Bi substituting for Ge in SrCu2GeSe4 (Ama2) (1 in 4) was studied in r2SCAN+D3(BJ)+SOC, where its calculated widest gap near the Fermi level equals 0.760 eV and its calculated gap between filled and empty levels equals 0.000 eV. Within HISS, a Ga_Mo center (site 2 of 2) in monoclinic Zn3Mo2O9 (P21/m) (1 out of 4) is found to have a calculated widest gap near the Fermi level of 1.885 eV, a calculated gap between filled and empty levels of 1.028 eV, a net spin moment of the cell of 3 μB and a largest spin moment on one atom of 0.835 μB. A neutral Va_O center (4-fold site) in hexagonal Ga2O3 (P63/mmc) (40-site supercell) was studied in HSE06, where its calculated widest gap near the Fermi level equals 2.514 eV and its calculated gap between filled and empty levels equals 2.514 eV. Experimentally, Ga2O3 (phase not stated) has a band gap of 4.8 eV (native surface oxide on Ga). A Fe_Ge center in tetragonal ScGeNbO6 (P42nm) (x_Fe = 12.5%) was studied in r2SCANh, where its calculated widest gap near the Fermi level equals 1.826 eV, its calculated gap between filled and empty levels equals 1.826 eV, its net spin moment of the cell equals 4 μB and its largest spin moment on one atom equals 3.389 μB.